Relaxed structures from a DFT study of NH2 adsorbed on chlorinated α-Al2O3(0001), with 5.1 terminal Cl and 5.1 bridging OH per nm²

They can include metastable forms and reference structures, such as a clean host or a free molecule. Learned potentials proposed many of the starting structures, and made any amorphous part.

A slab (Al56Cl14H16NO84, net moment 1 μB), relaxed in r2SCAN+rVV10 with the first 49 atoms held:
171
Lattice="12.5758 0 0 -6.2879 10.891 0 0 0 29" pbc="T T F"
Cl 7.958 1.451 5
Cl 3.473 2.996 5
Cl -1.035 4.543 5
Cl 7.07 6.114 5
Cl 2.557 7.667 5
Cl -1.926 9.218 5
Cl 6.163 10.778 5.001
H 1.761 1.189 6.833
H 9.84 2.751 6.829
H 5.354 4.301 6.833
H 0.86 5.86 6.831
H -3.632 7.416 6.831
H 4.453 8.972 6.831
H -0.038 10.528 6.832
Al 7.937 1.525 7.087
Al 3.446 3.079 7.087
Al -1.046 4.635 7.087
Al 7.04 6.192 7.087
Al 2.547 7.748 7.087
Al -1.944 9.303 7.087
Al 6.141 10.86 7.087
O 1.212 1.088 7.631
O 9.296 2.645 7.631
O 4.805 4.2 7.631
O 0.312 5.756 7.629
O -4.177 7.312 7.631
O 3.905 8.868 7.629
O -0.585 10.424 7.63
O 10.987 0.624 7.8
O 3.785 1.535 7.829
O 6.496 2.179 7.801
O -0.706 3.09 7.828
O 2.005 3.735 7.8
O 7.378 4.646 7.828
O -2.487 5.291 7.801
O 2.886 6.202 7.827
O 5.598 6.847 7.8
O -1.605 7.758 7.828
O 1.106 8.403 7.801
O 6.479 9.314 7.828
O -3.385 9.959 7.801
O 1.988 10.87 7.827
Al 5.338 1.126 8.641
Al 0.847 2.682 8.64
Al 8.931 4.238 8.641
Al 4.44 5.794 8.639
Al -0.051 7.349 8.64
Al -4.543 8.906 8.641
Al 3.542 10.462 8.64
Al 2.734 0.52 8.987
Al 10.819 2.076 8.986
Al 6.329 3.631 8.987
Al 1.837 5.187 8.985
Al -2.656 6.744 8.986
Al 5.43 8.301 8.987
Al 0.938 9.856 8.984
O 4.307 0.078 9.88
O 6.745 0.546 9.911
O 9.612 0.967 9.921
O -0.185 1.635 9.881
O 2.254 2.102 9.911
O 5.119 2.52 9.923
O 7.902 3.19 9.883
O 10.339 3.659 9.914
O 0.627 4.076 9.924
O 3.411 4.745 9.878
O 5.85 5.213 9.915
O 8.711 5.633 9.925
O -1.084 6.302 9.88
O 1.356 6.767 9.906
O 4.221 7.185 9.918
O 7.001 7.859 9.883
O -3.136 8.326 9.915
O -0.274 8.744 9.92
O 2.512 9.415 9.873
O 4.953 9.884 9.914
O -4.765 10.297 9.927
Al 12.562 0.008 10.745
Al 8.075 1.556 10.736
Al 3.578 3.114 10.733
Al -0.912 4.67 10.737
Al 7.173 6.227 10.739
Al 2.682 7.783 10.725
Al -1.811 9.339 10.736
Al 5.41 1.029 11.243
Al 0.91 2.586 11.246
Al 9.004 4.137 11.249
Al 4.511 5.698 11.244
Al 0.016 7.253 11.238
Al -4.479 8.812 11.248
Al 3.616 10.365 11.248
O 8.362 0.076 12.044
O 1.341 8.262 12.05
O 11.218 0.487 12.084
O 1.084 0.949 12.093
O 3.871 1.622 12.056
O 6.733 2.044 12.069
O 9.179 2.511 12.117
O -0.628 3.182 12.063
O 2.242 3.599 12.068
O 4.683 4.066 12.106
O 7.465 4.738 12.063
O -2.252 5.16 12.075
O 0.186 5.626 12.099
O 2.97 6.286 12.054
O 5.835 6.712 12.075
O 8.272 7.182 12.108
O -1.521 7.85 12.058
O 3.787 8.722 12.079
O 6.558 9.404 12.074
O -3.149 9.825 12.074
O -0.706 10.29 12.104
Al 2.647 0.514 12.989
Al 10.751 2.064 13.044
Al 6.256 3.624 12.999
Al 1.759 5.183 12.995
Al -2.732 6.742 12.998
Al 5.34 8.301 13.009
Al 0.884 9.843 12.986
Al 8.146 1.46 13.332
Al 3.65 3.017 13.331
Al -0.847 4.58 13.333
Al 7.238 6.135 13.338
Al 2.753 7.693 13.317
Al -1.733 9.247 13.336
Al 6.324 10.798 13.353
O 0.706 4.171 14.141
O 6.988 0.406 14.173
O 9.67 1.06 14.194
O 2.494 1.96 14.167
O 5.199 2.605 14.16
O -1.999 3.54 14.197
O 6.085 5.079 14.189
O 8.794 5.726 14.166
O 1.602 6.638 14.175
O 4.296 7.27 14.151
O -2.893 8.195 14.182
O -0.179 8.833 14.152
O 5.145 9.748 14.203
O -4.685 10.386 14.16
O -0.295 1.514 14.34
O 7.763 3.06 14.345
O 2.406 9.291 14.262
O 3.286 4.598 14.375
O -1.198 6.177 14.367
O 6.875 7.724 14.368
O -2.098 10.832 14.379
Al 5.551 1.06 14.882
Al 1.056 2.63 14.875
Al 9.122 4.173 14.894
Al 4.636 5.73 14.889
Al 0.167 7.294 14.89
Al -4.338 8.843 14.893
H 1.84 9.208 15.048
Al 3.746 10.449 15.028
H 7.213 2.961 15.143
H 11.818 1.284 15.198
H 2.747 4.461 15.177
H -1.764 6.076 15.151
H 6.335 7.603 15.168
H -2.669 10.728 15.16
N 2.685 10.281 16.655
Cl 11.282 0.373 16.858
Cl 1.277 2.876 16.948
H 8.437 0.176 17.022
Cl 5.704 1.17 16.981
Cl 9.046 4.195 16.989
Cl 4.663 5.895 16.982
Cl 0.219 7.427 16.987
Cl -4.3 8.922 16.987
H 2.838 9.611 17.404

A slab (Al56Cl14H16NO84, net moment 1 μB), relaxed in r2SCAN+rVV10 with the first 49 atoms held:
171
Lattice="12.5758 0 0 -6.2879 10.891 0 0 0 29" pbc="T T F"
Cl 7.958 1.451 5
Cl 3.473 2.996 5
Cl -1.035 4.543 5
Cl 7.07 6.114 5
Cl 2.557 7.667 5
Cl -1.926 9.218 5
Cl 6.163 10.778 5.001
H 1.761 1.189 6.833
H 9.84 2.751 6.829
H 5.354 4.301 6.833
H 0.86 5.86 6.831
H -3.632 7.416 6.831
H 4.453 8.972 6.831
H -0.038 10.528 6.832
Al 7.937 1.525 7.087
Al 3.446 3.079 7.087
Al -1.046 4.635 7.087
Al 7.04 6.192 7.087
Al 2.547 7.748 7.087
Al -1.944 9.303 7.087
Al 6.141 10.86 7.087
O 1.212 1.088 7.631
O 9.296 2.645 7.631
O 4.805 4.2 7.631
O 0.312 5.756 7.629
O -4.177 7.312 7.631
O 3.905 8.868 7.629
O -0.585 10.424 7.63
O 10.987 0.624 7.8
O 3.785 1.535 7.829
O 6.496 2.179 7.801
O -0.706 3.09 7.828
O 2.005 3.735 7.8
O 7.378 4.646 7.828
O -2.487 5.291 7.801
O 2.886 6.202 7.827
O 5.598 6.847 7.8
O -1.605 7.758 7.828
O 1.106 8.403 7.801
O 6.479 9.314 7.828
O -3.385 9.959 7.801
O 1.988 10.87 7.827
Al 5.338 1.126 8.641
Al 0.847 2.682 8.64
Al 8.931 4.238 8.641
Al 4.44 5.794 8.639
Al -0.051 7.349 8.64
Al -4.543 8.906 8.641
Al 3.542 10.462 8.64
Al 2.732 0.52 8.985
Al 10.82 2.076 8.989
Al 6.329 3.631 8.987
Al 1.835 5.188 8.985
Al -2.655 6.743 8.987
Al 5.429 8.302 8.984
Al 0.938 9.857 8.985
O 4.309 0.079 9.879
O 6.748 0.547 9.915
O 9.607 0.967 9.921
O -0.187 1.637 9.88
O 2.255 2.107 9.903
O 5.119 2.522 9.922
O 7.903 3.189 9.888
O 10.338 3.659 9.917
O 0.625 4.079 9.925
O 3.407 4.747 9.88
O 5.848 5.213 9.912
O 8.714 5.631 9.924
O -1.083 6.3 9.887
O 1.356 6.77 9.915
O 4.218 7.186 9.923
O 7.001 7.856 9.876
O -3.134 8.324 9.911
O -0.271 8.743 9.924
O 2.509 9.415 9.88
O 4.948 9.879 9.908
O -4.764 10.295 9.917
Al 12.561 0.002 10.749
Al 8.078 1.558 10.743
Al 3.574 3.114 10.729
Al -0.913 4.666 10.746
Al 7.175 6.227 10.727
Al 2.681 7.786 10.737
Al -1.811 9.338 10.732
Al 5.412 1.031 11.24
Al 0.901 2.584 11.242
Al 4.504 5.701 11.241
Al 0.019 7.254 11.245
Al -4.481 8.818 11.239
Al 3.614 10.369 11.242
Al 9.008 4.125 11.257
O 3.872 1.628 12.049
O 8.363 0.074 12.062
O 11.208 0.475 12.062
O 1.108 0.942 12.051
O 6.735 2.048 12.068
O 9.195 2.515 12.146
O -0.632 3.202 12.069
O 2.231 3.598 12.073
O 4.675 4.07 12.099
O 7.462 4.738 12.061
O -2.258 5.156 12.089
O 0.187 5.63 12.117
O 2.966 6.292 12.064
O 5.831 6.714 12.066
O 8.269 7.186 12.095
O -1.518 7.853 12.06
O 1.341 8.27 12.075
O 3.78 8.732 12.099
O 6.566 9.411 12.06
O -3.143 9.821 12.063
O -0.705 10.293 12.105
Al 2.653 0.511 12.968
Al 6.245 3.629 12.987
Al 1.756 5.178 13.008
Al -2.736 6.752 12.984
Al 5.357 8.309 12.991
Al 0.87 9.855 13.001
Al 10.809 2.03 13.109
Al 8.145 1.471 13.335
Al 3.641 3.018 13.326
Al -0.854 4.58 13.346
Al 7.222 6.147 13.319
Al 2.754 7.693 13.337
Al -1.737 9.251 13.335
Al -6.245 10.852 13.363
O -4.672 10.397 14.148
O 6.977 0.421 14.18
O 9.65 1.068 14.217
O -0.348 1.499 14.227
O 2.495 1.959 14.17
O 5.194 2.615 14.152
O 0.697 4.162 14.188
O 6.08 5.085 14.182
O 8.776 5.757 14.152
O 1.599 6.642 14.196
O 4.305 7.275 14.158
O -2.897 8.201 14.182
O -0.183 8.84 14.168
O 5.197 9.734 14.186
O -2.007 3.562 14.28
O 3.27 4.607 14.343
O -1.217 6.187 14.343
O 6.872 7.73 14.346
O 2.404 9.299 14.348
O 7.748 3.067 14.354
O -2.103 10.838 14.354
Al 0.953 2.515 14.753
Al 5.533 1.068 14.884
Al 9.069 4.213 14.864
Al 4.627 5.725 14.886
Al 0.148 7.289 14.889
Al -4.349 8.851 14.876
Al 3.785 10.423 14.896
H 7.178 2.971 15.137
H 2.705 4.477 15.123
H -1.782 6.109 15.13
H 6.307 7.637 15.132
H 1.854 9.201 15.143
H -2.686 10.75 15.127
H 11.037 2.621 16.061
Cl 1.147 2.558 16.94
Cl 5.537 1.177 16.981
N -1.327 2.374 17.029
Cl 8.899 4.35 16.978
Cl 4.587 5.766 16.983
Cl 0.07 7.289 16.989
Cl -4.381 8.921 16.976
Cl 3.674 10.3 17.018
H 11.119 1.398 17.291
H -1.5 3.087 17.723

A slab (Al56Cl14H16NO84, net moment 1 μB), relaxed in r2SCAN+rVV10 with the first 49 atoms held:
171
Lattice="12.5758 0 0 -6.2879 10.891 0 0 0 29" pbc="T T F"
Cl 7.958 1.451 5
Cl 3.473 2.996 5
Cl -1.035 4.543 5
Cl 7.07 6.114 5
Cl 2.557 7.667 5
Cl -1.926 9.218 5
Cl 6.163 10.778 5.001
H 1.761 1.189 6.833
H 9.84 2.751 6.829
H 5.354 4.301 6.833
H 0.86 5.86 6.831
H -3.632 7.416 6.831
H 4.453 8.972 6.831
H -0.038 10.528 6.832
Al 7.937 1.525 7.087
Al 3.446 3.079 7.087
Al -1.046 4.635 7.087
Al 7.04 6.192 7.087
Al 2.547 7.748 7.087
Al -1.944 9.303 7.087
Al 6.141 10.86 7.087
O 1.212 1.088 7.631
O 9.296 2.645 7.631
O 4.805 4.2 7.631
O 0.312 5.756 7.629
O -4.177 7.312 7.631
O 3.905 8.868 7.629
O -0.585 10.424 7.63
O 10.987 0.624 7.8
O 3.785 1.535 7.829
O 6.496 2.179 7.801
O -0.706 3.09 7.828
O 2.005 3.735 7.8
O 7.378 4.646 7.828
O -2.487 5.291 7.801
O 2.886 6.202 7.827
O 5.598 6.847 7.8
O -1.605 7.758 7.828
O 1.106 8.403 7.801
O 6.479 9.314 7.828
O -3.385 9.959 7.801
O 1.988 10.87 7.827
Al 5.338 1.126 8.641
Al 0.847 2.682 8.64
Al 8.931 4.238 8.641
Al 4.44 5.794 8.639
Al -0.051 7.349 8.64
Al -4.543 8.906 8.641
Al 3.542 10.462 8.64
Al 2.735 0.52 8.988
Al 10.819 2.077 8.986
Al 6.327 3.632 8.986
Al 1.837 5.188 8.986
Al -2.656 6.744 8.985
Al 5.43 8.299 8.987
Al 0.938 9.856 8.985
O 4.307 0.079 9.882
O 6.746 0.545 9.91
O 9.61 0.963 9.921
O -0.183 1.634 9.882
O 2.255 2.102 9.915
O 5.116 2.52 9.923
O 7.901 3.191 9.877
O 10.341 3.659 9.91
O 0.626 4.074 9.922
O 3.408 4.746 9.881
O 5.846 5.214 9.911
O 8.712 5.634 9.921
O -1.083 6.303 9.878
O 1.357 6.771 9.91
O 4.219 7.189 9.921
O 7.004 7.857 9.883
O -3.135 8.326 9.914
O -0.272 8.743 9.924
O 2.511 9.415 9.879
O 4.95 9.881 9.913
O -4.763 10.3 9.925
Al 12.563 0.002 10.737
Al 8.071 1.56 10.734
Al 3.58 3.116 10.74
Al -0.913 4.673 10.731
Al 7.174 6.223 10.739
Al 2.681 7.784 10.733
Al -1.81 9.338 10.737
Al 5.407 1.032 11.244
Al 0.915 2.584 11.245
Al 8.999 4.142 11.248
Al 4.511 5.695 11.245
Al 0.015 7.254 11.242
Al -4.47 8.803 11.248
Al 3.611 10.369 11.244
O 7.457 4.746 12.046
O 8.361 0.072 12.06
O 11.225 0.488 12.072
O 1.091 0.956 12.112
O 3.869 1.626 12.067
O 6.73 2.043 12.061
O 9.18 2.506 12.087
O -0.625 3.177 12.064
O 2.24 3.598 12.073
O 4.683 4.065 12.107
O -2.256 5.149 12.073
O 0.194 5.616 12.084
O 2.97 6.294 12.057
O 5.832 6.715 12.067
O 8.279 7.178 12.116
O -1.521 7.848 12.064
O 1.34 8.269 12.071
O 3.781 8.737 12.102
O 6.567 9.405 12.062
O -3.151 9.823 12.074
O -0.708 10.293 12.103
Al 2.663 0.514 13.009
Al 10.736 2.075 13.007
Al 6.271 3.626 13.009
Al 1.758 5.183 12.989
Al -2.726 6.724 13.035
Al 5.353 8.292 12.997
Al 0.865 9.86 12.999
Al 8.143 1.486 13.333
Al 3.655 3.023 13.341
Al -0.852 4.574 13.323
Al 7.24 6.126 13.336
Al 2.747 7.691 13.331
Al -1.742 9.245 13.331
Al -6.234 10.799 13.334
O 6.99 0.427 14.189
O 9.69 1.055 14.157
O 2.492 1.977 14.2
O 5.205 2.613 14.169
O -2.002 3.526 14.211
O 0.706 4.172 14.153
O 6.072 5.089 14.181
O 8.764 5.721 14.187
O 1.592 6.639 14.18
O 4.296 7.282 14.158
O -2.892 8.2 14.195
O -0.188 8.844 14.164
O 5.184 9.75 14.184
O -4.683 10.39 14.175
O 7.793 3.103 14.266
O -1.207 6.168 14.293
O 6.863 7.731 14.345
O -2.108 10.843 14.338
O -0.312 1.497 14.352
O 3.277 4.618 14.353
O 2.381 9.284 14.353
Al 5.543 1.067 14.9
Al 1.036 2.626 14.882
Al 4.634 5.736 14.892
Al 0.127 7.276 14.857
Al -4.347 8.834 14.887
Al 3.739 10.402 14.89
Al 9.187 4.233 15.028
H 7.279 2.987 15.084
H 2.72 4.522 15.144
H 6.313 7.629 15.142
H 1.823 9.181 15.143
H -2.636 10.732 15.147
H 11.719 1.387 15.151
H -1.679 5.901 15.15
N -2.32 5.22 16.48
Cl 5.426 1.04 16.991
Cl 0.908 2.736 16.98
Cl 8.404 3.585 17.016
Cl 4.611 5.816 16.986
H -2.755 5.95 17.044
Cl 0.089 7.291 16.966
Cl -4.367 8.795 16.99
Cl 3.737 10.484 16.984
H -1.632 4.738 17.057

A slab (Al56Cl14H16NO84, net moment 1 μB), relaxed in r2SCAN+rVV10 with the first 49 atoms held:
171
Lattice="12.5758 0 0 -6.2879 10.891 0 0 0 29" pbc="T T F"
Cl 7.958 1.451 5
Cl 3.473 2.996 5
Cl -1.035 4.543 5
Cl 7.07 6.114 5
Cl 2.557 7.667 5
Cl -1.926 9.218 5
Cl 6.163 10.778 5.001
H 1.761 1.189 6.833
H 9.84 2.751 6.829
H 5.354 4.301 6.833
H 0.86 5.86 6.831
H -3.632 7.416 6.831
H 4.453 8.972 6.831
H -0.038 10.528 6.832
Al 7.937 1.525 7.087
Al 3.446 3.079 7.087
Al -1.046 4.635 7.087
Al 7.04 6.192 7.087
Al 2.547 7.748 7.087
Al -1.944 9.303 7.087
Al 6.141 10.86 7.087
O 1.212 1.088 7.631
O 9.296 2.645 7.631
O 4.805 4.2 7.631
O 0.312 5.756 7.629
O -4.177 7.312 7.631
O 3.905 8.868 7.629
O -0.585 10.424 7.63
O 10.987 0.624 7.8
O 3.785 1.535 7.829
O 6.496 2.179 7.801
O -0.706 3.09 7.828
O 2.005 3.735 7.8
O 7.378 4.646 7.828
O -2.487 5.291 7.801
O 2.886 6.202 7.827
O 5.598 6.847 7.8
O -1.605 7.758 7.828
O 1.106 8.403 7.801
O 6.479 9.314 7.828
O -3.385 9.959 7.801
O 1.988 10.87 7.827
Al 5.338 1.126 8.641
Al 0.847 2.682 8.64
Al 8.931 4.238 8.641
Al 4.44 5.794 8.639
Al -0.051 7.349 8.64
Al -4.543 8.906 8.641
Al 3.542 10.462 8.64
Al 2.735 0.521 8.986
Al 10.816 2.077 8.984
Al 6.328 3.632 8.99
Al 1.838 5.186 8.987
Al -2.657 6.744 8.985
Al 5.43 8.299 8.987
Al 0.937 9.858 8.984
O 4.305 0.079 9.881
O 6.745 0.544 9.908
O 9.608 0.96 9.916
O -0.183 1.635 9.878
O 2.257 2.103 9.915
O 5.115 2.522 9.921
O 7.897 3.194 9.881
O 10.339 3.663 9.903
O 0.628 4.078 9.921
O 3.412 4.745 9.887
O 5.847 5.215 9.917
O 8.709 5.635 9.926
O -1.084 6.303 9.88
O 1.356 6.768 9.912
O 4.222 7.187 9.923
O 7.002 7.857 9.887
O -3.135 8.326 9.916
O -0.273 8.742 9.924
O 2.509 9.413 9.876
O 4.95 9.88 9.911
O -4.762 10.3 9.924
Al 12.561 0.004 10.732
Al 8.069 1.558 10.749
Al 3.587 3.114 10.743
Al -0.917 4.669 10.729
Al 7.171 6.222 10.746
Al 2.684 7.783 10.726
Al -1.81 9.341 10.738
Al 5.411 1.034 11.243
Al 0.921 2.587 11.239
Al 8.986 4.141 11.243
Al 0.012 7.257 11.241
Al -4.472 8.81 11.245
Al 3.604 10.374 11.238
Al 4.516 5.681 11.256
O -0.619 3.184 12.048
O 8.363 0.076 12.061
O 11.229 0.486 12.063
O 1.091 0.958 12.105
O 3.872 1.63 12.062
O 6.717 2.031 12.062
O 9.193 2.498 12.051
O 2.244 3.604 12.067
O 4.704 4.072 12.146
O 7.452 4.758 12.07
O -2.261 5.154 12.073
O 0.184 5.626 12.099
O 2.971 6.295 12.06
O 5.826 6.712 12.089
O 8.272 7.186 12.118
O -1.525 7.848 12.065
O 1.34 8.27 12.066
O 3.778 8.742 12.094
O 6.566 9.41 12.06
O -3.15 9.826 12.076
O -0.711 10.288 12.1
Al 2.666 0.521 13.001
Al 10.738 2.067 12.967
Al 1.754 5.185 12.986
Al -2.736 6.734 13.009
Al 5.348 8.308 12.983
Al 0.866 9.866 12.991
Al 6.317 3.587 13.109
Al 3.653 3.027 13.335
Al -0.851 4.574 13.325
Al 7.23 6.136 13.347
Al 2.73 7.703 13.318
Al -1.737 9.25 13.338
Al -6.228 10.807 13.335
Al 8.127 1.517 13.363
O 9.701 1.062 14.148
O 6.994 0.4 14.187
O 2.485 1.977 14.18
O 5.159 2.625 14.217
O 7.737 3.056 14.227
O -1.996 3.515 14.17
O 0.702 4.171 14.152
O 8.781 5.718 14.189
O 1.589 6.641 14.182
O 4.284 7.313 14.151
O -2.893 8.198 14.197
O -0.186 8.831 14.158
O 5.188 9.757 14.182
O -4.675 10.396 14.168
O 6.077 5.119 14.281
O -1.222 6.162 14.343
O 6.867 7.743 14.343
O 2.381 9.286 14.345
O -2.087 10.855 14.35
O -0.306 1.503 14.353
O 3.256 4.623 14.353
Al 9.039 4.071 14.753
Al 5.582 1.09 14.898
Al 1.042 2.624 14.884
Al 4.577 5.77 14.864
Al 0.136 7.281 14.886
Al -4.344 8.845 14.889
Al 3.736 10.407 14.876
H 11.686 1.416 15.126
H 2.686 4.528 15.136
H -1.785 6.031 15.124
H 6.3 7.667 15.128
H 1.816 9.193 15.132
H -2.638 10.759 15.144
H 6.549 4.201 16.057
Cl 9.239 4.114 16.939
Cl 5.472 0.973 17.019
Cl 1.045 2.733 16.98
N 6.76 3.947 17.024
Cl 4.403 5.906 16.977
Cl 0.098 7.321 16.983
Cl -4.424 8.843 16.99
Cl 3.705 10.475 16.975
H 6.621 2.971 17.281
H 6.599 4.659 17.722

A slab (Al56Cl14H16NO84, net moment 1 μB), relaxed in r2SCAN+rVV10 with the first 49 atoms held:
171
Lattice="12.5758 0 0 -6.2879 10.891 0 0 0 29" pbc="T T F"
Cl 7.958 1.451 5
Cl 3.473 2.996 5
Cl -1.035 4.543 5
Cl 7.07 6.114 5
Cl 2.557 7.667 5
Cl -1.926 9.218 5
Cl 6.163 10.778 5.001
H 1.761 1.189 6.833
H 9.84 2.751 6.829
H 5.354 4.301 6.833
H 0.86 5.86 6.831
H -3.632 7.416 6.831
H 4.453 8.972 6.831
H -0.038 10.528 6.832
Al 7.937 1.525 7.087
Al 3.446 3.079 7.087
Al -1.046 4.635 7.087
Al 7.04 6.192 7.087
Al 2.547 7.748 7.087
Al -1.944 9.303 7.087
Al 6.141 10.86 7.087
O 1.212 1.088 7.631
O 9.296 2.645 7.631
O 4.805 4.2 7.631
O 0.312 5.756 7.629
O -4.177 7.312 7.631
O 3.905 8.868 7.629
O -0.585 10.424 7.63
O 10.987 0.624 7.8
O 3.785 1.535 7.829
O 6.496 2.179 7.801
O -0.706 3.09 7.828
O 2.005 3.735 7.8
O 7.378 4.646 7.828
O -2.487 5.291 7.801
O 2.886 6.202 7.827
O 5.598 6.847 7.8
O -1.605 7.758 7.828
O 1.106 8.403 7.801
O 6.479 9.314 7.828
O -3.385 9.959 7.801
O 1.988 10.87 7.827
Al 5.338 1.126 8.641
Al 0.847 2.682 8.64
Al 8.931 4.238 8.641
Al 4.44 5.794 8.639
Al -0.051 7.349 8.64
Al -4.543 8.906 8.641
Al 3.542 10.462 8.64
Al 2.734 0.523 8.985
Al 10.819 2.078 8.985
Al 6.325 3.632 8.985
Al 1.837 5.187 8.989
Al -2.654 6.743 8.987
Al 5.428 8.3 8.986
Al 0.938 9.854 8.987
O 4.306 0.077 9.877
O 6.747 0.545 9.911
O 9.61 0.965 9.923
O -0.186 1.635 9.881
O 2.253 2.1 9.908
O 5.117 2.515 9.917
O 7.902 3.191 9.879
O 10.341 3.659 9.915
O 0.624 4.078 9.921
O 3.406 4.749 9.88
O 5.848 5.219 9.903
O 8.712 5.634 9.922
O -1.079 6.3 9.887
O 1.355 6.77 9.916
O 4.218 7.19 9.924
O 7 7.859 9.88
O -3.135 8.325 9.913
O -0.269 8.742 9.924
O 2.51 9.413 9.887
O 4.949 9.882 9.915
O -4.764 10.298 9.925
Al 12.562 0.007 10.738
Al 8.07 1.559 10.732
Al 3.578 3.114 10.749
Al -0.904 4.67 10.742
Al 7.167 6.225 10.729
Al 2.68 7.778 10.746
Al -1.807 9.338 10.727
Al 5.4 1.039 11.239
Al 0.919 2.59 11.242
Al 9.005 4.143 11.24
Al 4.495 5.696 11.242
Al -4.479 8.813 11.242
Al 3.613 10.366 11.245
Al 0.025 7.237 11.256
O 7.466 4.74 12.049
O 8.363 0.074 12.06
O 11.222 0.49 12.076
O 1.085 0.953 12.1
O 3.871 1.632 12.061
O 6.738 2.042 12.064
O 9.176 2.514 12.105
O -0.62 3.186 12.061
O 2.226 3.587 12.062
O 4.702 4.054 12.051
O -2.248 5.16 12.068
O 0.212 5.627 12.146
O 2.961 6.314 12.069
O 5.824 6.71 12.073
O 8.268 7.182 12.1
O -1.521 7.85 12.061
O 1.335 8.268 12.089
O 3.78 8.742 12.117
O 6.559 9.404 12.065
O -3.151 9.826 12.067
O -0.713 10.298 12.095
Al 2.662 0.53 12.991
Al 10.751 2.077 13.001
Al 6.246 3.623 12.968
Al -2.738 6.74 12.987
Al 5.349 8.29 13.009
Al 0.857 9.864 12.984
Al 1.826 5.142 13.109
Al 8.145 1.472 13.335
Al -0.838 4.583 13.335
Al 7.234 6.13 13.326
Al 2.739 7.692 13.346
Al -1.761 9.259 13.319
Al -6.229 10.806 13.338
Al 3.636 3.073 13.363
O 5.209 2.618 14.148
O 6.984 0.422 14.182
O 9.698 1.061 14.168
O 2.502 1.956 14.187
O -2.006 3.533 14.18
O 0.667 4.181 14.216
O 3.245 4.611 14.227
O 6.088 5.071 14.17
O 8.787 5.727 14.153
O 4.289 7.274 14.189
O -2.902 8.197 14.183
O -0.207 8.869 14.151
O 5.192 9.754 14.197
O -4.678 10.387 14.158
O -0.29 1.52 14.349
O 1.586 6.675 14.28
O 6.863 7.718 14.343
O 2.376 9.299 14.343
O -2.11 10.842 14.346
O 7.778 3.059 14.354
O -1.235 6.179 14.353
Al 4.546 5.627 14.753
Al 5.532 1.072 14.876
Al 1.091 2.646 14.897
Al 9.126 4.18 14.884
Al 0.086 7.326 14.864
Al -4.356 8.837 14.886
Al 3.741 10.401 14.889
H 11.735 1.423 15.144
H 7.195 2.972 15.126
H -1.804 6.083 15.137
H 6.299 7.587 15.124
H 1.81 9.222 15.128
H -2.674 10.748 15.133
H 2.06 5.762 16.064
Cl 4.746 5.672 16.939
Cl 5.501 1.141 16.976
Cl 0.982 2.529 17.019
Cl 9.13 4.288 16.981
N 2.269 5.502 17.03
Cl -0.087 7.464 16.978
Cl -4.394 8.879 16.984
Cl 3.661 10.399 16.989
H 2.132 4.525 17.283
H 2.106 6.21 17.732
